Simulation summary

[DFT-PBEsol] L12 CrPd3 (Pm-3m, No. 221): density of states within about 0.4 eV of the Fermi energy = 1.154 states/eV per atom, maximum local spin moment = 3.022 μB
[DFT-HSE06] Hf2Zr2TiCrN6 (C2) (remark: not the ground state): density of states within about 0.4 eV of the Fermi energy = 0.156 states/eV per atom, near-E_F spin polarization = -39.77 %, maximum local spin moment = 2.497 μB